Calculated properties

Compound  Space group  System  Method  Remark  Result
W₄C₃  R3̄m  -  DFT-r2SCAN  -  DOS within ~0.2 eV of EF 0.456 states/eV per atom; GH 140.6 GPa; Hill Young's modulus EH 369.9 GPa; second-order elastic constant C11 505.4 GPa; second-order elastic constant C12 164.7 GPa; second-order elastic constant C13 292.6 GPa
InGaSeTe  P6̄m2  -  MACE-MPA-0+D3(BJ) (machine-learned potential)  -  formation energy -0.38 eV/atom
In₂CuSn  Fm3̄m  at 4 GPa  OFR2  -  DOS within ~0.2 eV of EF 0.517 states/eV per atom
UHg2  P6/mmm  +3.6% biaxial strain in the (0001) plane, other dimensions held  MACE-MPA-0 (machine-learned potential)  without LO-TO splitting  highest Γ-point phonon frequency 95 cm⁻¹
BaMgAu₂Zn  C2  -  PET-OMat-S (machine-learned potential)  -  formation energy -0.58 eV/atom
CaCdPH  R3̄m  -  MACE-MPA-0+D3(BJ) (machine-learned potential)  -  GH 36.93 GPa; Hill Young's modulus EH 89.83 GPa; second-order elastic constant C11 110.2 GPa; second-order elastic constant C12 40.95 GPa; second-order elastic constant C13 25.57 GPa; second-order elastic constant C33 79.90 GPa
CaSbO₃  R3̄  on the lattice of CaBiO3  DFT-r2SCAN  -  average nearest-neighbor distance 2.156 Å; mean distance between the antimony site and the 6 closest atoms 2.206 Å
Mn5PtPdNi3  Amm2  -  DFT-PBEsol  -  magnetic moment 2.16 μB/atom
In6GaAs6Sb  R3m  +2.4% biaxial strain in the (0001) plane  DFT-r2SCAN  -  strain perpendicular to the (0001) plane -1.316 %
ZrRuSi  Imm2  -  MACE-MPA-0 (machine-learned potential)  -  formation energy -0.68 eV/atom
Ga₅Al₂Sb₇  I4̄m2  -1.2% uniaxial strain along [001]  PET-MAD-S 1.6+D3(BJ) (machine-learned potential)  -  energy relative to the unstrained structure 0.662 meV atom⁻¹; uniaxial stress (tension positive) -0.601 GPa
Pb₇Bi₃O₂  I4/mmm  -  vdW-DF-C09  -  formation energy -0.35 eV/atom
PdAgSn6  R-3  -  HSE12  -  computed band gap Eg 0.00 eV
C₄H₉N  P2₁/c  +6.75% shear strain between [100] and [010]  rVV10  doubtful: the cell may not be fully relaxed  harmonic mean of the directional hole effective masses 2.987 m₀
Al₂Ga₂SnO₈  C2/m  -  MACE-MPA-0 (machine-learned potential)  -  formation energy -2.39 eV/atom
Zr₄CuAl  P4/mmm  -  PET-OMat-S (machine-learned potential)  -  K0 95 GPa